Compound; Space group; Case; Functional; Result; observed
CdSe; R-3m; on the lattice of CdTe; rev-vdW-DF2; "stiffness matrix element C13 -2.43 GPa; stiffness matrix element C33 1.74 GPa; stiffness matrix element C44 1.12 GPa; isotropic Poisson ratio (VRH) 0.175"; unstrained CdSe (P63mc): Poisson's ratio 0.37
Ga6Al2Se5S3; P3m1, #156; at 2 gigapascals; PET-MAD-S 1.6+D3(BJ) (machine-learned potential); volume per atom 22.1 Å3/atom; -